Calculated properties

Compound & Symmetry & Case & Theory & Result \\
\hline
YbOBr & P4/nmm & Cl substituting for Br, 1 in 8 & r²SCAN+D3(BJ) & unit-cell edge length a 3.724 Å; doped-site bond distance d_avg, averaged over the 17 nearest neighbours 3.485 Å; ΔV/V (per-atom volumes) -1.205 % \\
intermetallic Y2Zn2Al(100) slab & P4/mbm & 13.8 Å film & DFT (PBEsol) & calculated energy gap 0.00 eV \\
intermetallic Nb2V3Rh & P6_3/mmc & - & PET-OMat-S (machine-learned potential) & ΔHf -0.23 eV atom⁻¹ \\
Ge3Sb2Se2Te4 & Cm & neutral germanium monovacancy (site 1 of 3), 33-atom cell & rVV10 & density of states N(E) averaged over approximately EF ± 0.4 eV 0.342 states/eV per atom \\
intermetallic Mg4Pd3In & P4/mmm & thallium replacing indium, 25% Tl & r²SCAN+SOC & density of states N(E) averaged over approximately EF ± 0.4 eV 0.322 states/eV per atom \\
intermetallic Ir4Al(110) slab & I4/m & 8.5 Å film & r2SCAN meta-GGA & E_surf 3.05 J/m² \\
hafnium copper silicide (HfCuSi2) & - & slab cut parallel to the (100) plane, about 7 Å thick, with Ni for the outermost Cu & r2SCAN meta-GGA & density of states N(E) averaged over approximately EF ± 0.2 eV 0.452 states/eV per atom \\
barium copper oxide (Ba2Cu2O3) & - & slab cut parallel to the (100) plane, about 13 Å thick (on the ordered crystal's own axes), with Sr for the outermost Ba & r2SCAN meta-GGA & electron affinity 1.98 eV \\